Computed values

| Formula | Symmetry | System | Theory | Result |
|---|---|---|---|---|
| ordered Hf$_{0.5}$Zr$_{0.5}$C | P4/mmm, no. 123 | -3% strain applied along the [100] axis | LDA | lattice constant c 4.631 Å; density 10.11 g/cm³; mean distance to the nearest neighbour 2.283 Å; shortest distance from Hf to its first shell of neighbours 2.283 Å; longest distance from Hf to its first shell of neighbours 2.315 Å; mean transverse strain 0.671 % |
| Co$_{6}$TaW | P$\bar{6}$m2, no. 187 | spin polarization neglected | PBE | lattice constant a 5.139 Å; lattice constant c 4.125 Å; density 12.64 g/cm³; mean distance to the nearest neighbour 2.492 Å |
| ordered Ta$_{0.25}$Nb$_{0.75}$S$_{2}$ | P2/m, no. 10 | - | PBEsol | volume 19.0 Å³ per atom |
| MoReSe$_{4}$ | P$\bar{6}$m2, no. 187 | at the lattice parameters of MoReS$_{4}$ | vdW-DF-C09 | calculated band gap 0.00 eV |